First-principles data

4H-SiC [P63mc], Ga on Si's site next to Ga on Si's site, 4H polytype, charge -1, spin 1/2, on the hexagonal site of Si and the hexagonal site of Si, about Cs symmetry, nucleus: Si with 4 C at 1.83 to 1.89 Å, 1.83 Å from the atom with the most spin / r2SCAN on HSE06 geometries (remark: the isotropic part lacks core polarization) / ²⁹Si isotropic hyperfine coupling constant 17.3 MHz / A_dip(²⁹Si) (A∥ = A_iso + 2A_dip) -0.18 MHz
diamond cubic Si, Ga_Si–Cr_i complex, charge +1, spin 2, about Cs symmetry, nucleus: Si with 3 Si at 2.35 to 2.38 Å, 1 Ga at 2.53 Å and 1 Cr at 2.66 Å, 2.66 Å from the atom with the most spin, mean of 2 alike / DD-PBE0 on HSE06 geometries (remark: the isotropic part lacks core polarization) / ²⁹Si isotropic hyperfine coupling constant 6.09 MHz / A_dip(²⁹Si) (A∥ = A_iso + 2A_dip) 2.17 MHz